amorphous indium gallium zinc oxide with an atomic ratio of In:Ga:Zn = 5:1:3, O atom (bonded to 2 In and 2 Zn at 1.99 to 2.31 Å), pristine, quenched model 6 by LAK on r2SCAN geometries (remark: such values missed their lab check; a learned potential made the glass; the sign means little, as η is near 1) => ¹⁷O quadrupole coupling constant (C_Q) -2.59 MHz
In-Ga-O in the amorphous phase (In:Ga at. ratio 1:5), O atom (bonded to 3 Ga; 2.97 Å from the defect) at an O vacancy (charge 0; the missing O was bonded to 3 Ga; nearest metals Ga at 1.5 Å, Ga at 1.6 Å, Ga at 2.1 Å, Ga at 3.3 Å and Ga at 3.4 Å) by LAK on r2SCAN geometries (remark: such values missed their lab check; a learned potential made the glass) => ¹⁷O quadrupole coupling constant (C_Q) 5.19 MHz
amorphous In2O3, O atom (bonded to 4 In; 2.63 Å from the defect) at an O vacancy holding one H (charge -1; as H on metal; the missing O was bonded to 4 In; nearest metals In at 1.9 Å, In at 2.2 Å, In at 2.4 Å, In at 2.4 Å and In at 3.4 Å) by LAK on r2SCAN geometries (remark: such values missed their lab check; a learned potential made the glass; it may ionize in a larger cell; metals trap two of the electrons, and in HSE06 such forms are almost never as stable as charge +1; includes a lasting rearrangement of the glass) => ¹⁷O quadrupole coupling constant (C_Q) -1.31 MHz
amorphous indium gallium zinc oxide with an atomic ratio of In:Ga:Zn = 1:4:1, O atom (bonded to 1 In, 1 Ga and 1 Zn; 2.66 Å from the defect) at an O vacancy (charge +2; the missing O was bonded to 2 Ga and 1 Zn; nearest metals Zn at 2.0 Å, Ga at 2.4 Å, Ga at 3.0 Å, Zn at 3.5 Å and In at 3.6 Å) by LAK on r2SCAN geometries (remark: such values missed their lab check; a learned potential made the glass) => ¹⁷O quadrupole coupling constant (C_Q) 4.19 MHz
Ga-Zn-O in the amorphous phase (Ga:Zn at. ratio 2:1), O atom (bonded to 2 Ga and 1 Zn; 2.71 Å from the defect) at an O vacancy (charge 0; the missing O was bonded to 3 Ga; nearest metals Ga at 1.3 Å, Ga at 1.8 Å, Ga at 2.9 Å, Zn at 3.4 Å and Ga at 3.5 Å) by r²SCAN (remark: such values missed their lab check; a learned potential made the glass; includes a lasting rearrangement of the glass; the sign means little, as η is near 1) => ¹⁷O quadrupole coupling constant (C_Q) 4.08 MHz, ηQ 0.94
amorphous indium gallium zinc oxide with an atomic ratio of In:Ga:Zn = 4:1:1, O atom (bonded to 3 In and 1 Ga; 2.96 Å from the defect) at an O vacancy (charge 0; the missing O was bonded to 2 In and 1 Ga; nearest metals In at 1.3 Å, In at 1.9 Å, Ga at 2.6 Å, Zn at 3.1 Å and In at 3.9 Å) by r²SCAN (remark: such values missed their lab check; a learned potential made the glass) => ¹⁷O quadrupole coupling constant (C_Q) 3.84 MHz, ηQ 0.81
Ga-Zn-O in the amorphous phase (Ga:Zn at. ratio 1:5), O atom (bonded to 4 Zn at 1.97 to 2.14 Å), pristine, quenched model 5 by LAK on r2SCAN geometries (remark: such values missed their lab check; a learned potential made the glass) => ¹⁷O quadrupole coupling constant (C_Q) -1.75 MHz
In-Zn-O in the amorphous phase (In:Zn at. ratio 2:1), O atom (of a hydroxyl; neighbours In at 2.25 Å (which has 6 O), In at 2.26 Å (5 O), In at 2.39 Å (6 O); H at 0.988 Å; 0.99 Å from the defect) at interstitial H (charge -1; as a hydroxyl; nearest metals In at 2.6 Å, In at 2.8 Å, In at 2.8 Å, In at 2.8 Å and In at 3.2 Å) by HSE06 on r2SCAN geometries (remark: such values missed their lab check; a learned potential made the glass; it may ionize in a larger cell; metals trap two of the electrons, and in HSE06 such forms are almost never as stable as charge +1; includes a lasting rearrangement of the glass) => ¹⁷O quadrupole coupling constant (C_Q) -4.35 MHz, ηQ 0.38
amorphous indium gallium zinc oxide with an atomic ratio of In:Ga:Zn = 10:1:1, O atom (bonded to 4 In; 3.68 Å from the defect) at interstitial H (charge -1; as H on metal; nearest metals In at 1.9 Å, In at 2.2 Å, Ga at 2.9 Å, Zn at 2.9 Å and In at 3.1 Å) by LAK on r2SCAN geometries (remark: such values missed their lab check; a learned potential made the glass; usually not the lowest form at this charge) => ¹⁷O quadrupole coupling constant (C_Q) 0.91 MHz
amorphous indium gallium zinc oxide with an atomic ratio of In:Ga:Zn = 2:1:3, O atom (bonded to 2 In, 1 Ga and 1 Zn; 3.65 Å from the defect) at interstitial H (charge +1; as a hydroxyl; nearest metals In at 2.5 Å, In at 2.7 Å, In at 2.8 Å, Zn at 2.9 Å and Zn at 3.1 Å) by r²SCAN (remark: such values missed their lab check; a learned potential made the glass) => ¹⁷O quadrupole coupling constant (C_Q) 1.35 MHz, ηQ 0.25
In-Zn-O in the amorphous phase (In:Zn at. ratio 1:1), O atom (bonded to 1 In and 3 Zn; 3.14 Å from the defect) at an O vacancy (charge 0; the missing O was bonded to 3 In and 1 Zn; nearest metals Zn at 1.6 Å, In at 2.0 Å, In at 2.0 Å, In at 2.9 Å and In at 3.1 Å) by r²SCAN (remark: such values missed their lab check; a learned potential made the glass) => ¹⁷O quadrupole coupling constant (C_Q) -1.33 MHz, ηQ 0.05
amorphous In-Ga-Zn oxide (In:Ga:Zn = 1:3:2), O atom (neighbours Ga at 1.86 Å (which has 4 O), Ga at 2.04 Å (5 O), Zn at 2.14 Å (5 O), In at 2.41 Å (6 O); 2.33 Å from the defect) at an O vacancy (charge +2; the missing O was bonded to 2 Ga and 1 Zn; nearest metals Ga at 2.0 Å, Zn at 2.2 Å, Ga at 2.2 Å, Ga at 2.9 Å and Ga at 2.9 Å) by LAK on r2SCAN geometries (remark: such values missed their lab check; a learned potential made the glass) => ¹⁷O quadrupole coupling constant (C_Q) -2.26 MHz, ηQ 0.48
amorphous indium gallium zinc oxide with an atomic ratio of In:Ga:Zn = 3:1:1, O atom (bonded to 2 In and 1 Ga; 3.90 Å from the defect) at an O vacancy (charge 0; the missing O was bonded to 2 In and 2 Zn; nearest metals Zn at 1.4 Å, Zn at 1.5 Å, In at 2.4 Å, In at 2.6 Å and Zn at 3.6 Å) by r²SCAN (remark: such values missed their lab check; a learned potential made the glass) => ¹⁷O quadrupole coupling constant (C_Q) 6.06 MHz, ηQ 0.27
In-Ga-O in the amorphous phase (In:Ga at. ratio 2:1), O atom (bonded to 3 In and 1 Ga; to 2 In and 1 Ga without the defect; 3.87 Å from the defect) at interstitial H (charge +1; as a hydroxyl; nearest metals In at 2.5 Å, In at 2.6 Å, Ga at 2.6 Å, In at 3.0 Å and In at 3.3 Å) by LAK on r2SCAN geometries (remark: such values missed their lab check; a learned potential made the glass) => ¹⁷O quadrupole coupling constant (C_Q) -3.15 MHz
amorphous Ga2O3, O atom (bonded to 3 Ga at 1.86 to 1.96 Å), pristine, quenched model 6 by r2SCAN with semicore states (remark: such values missed their lab check; a learned potential made the glass) => ¹⁷O quadrupole coupling constant (C_Q) 5.98 MHz
amorphous indium gallium zinc oxide with an atomic ratio of In:Ga:Zn = 2:1:1, O atom (bonded to 4 In; 3.34 Å from the defect) at an O vacancy (charge 0; the missing O was bonded to 1 In, 2 Ga and 1 Zn; nearest metals Ga at 1.6 Å, Ga at 1.6 Å, In at 2.2 Å, Zn at 2.4 Å and In at 3.7 Å) by LAK on r2SCAN geometries (remark: such values missed their lab check; a learned potential made the glass; the sign means little, as η is near 1) => ¹⁷O quadrupole coupling constant (C_Q) 1.73 MHz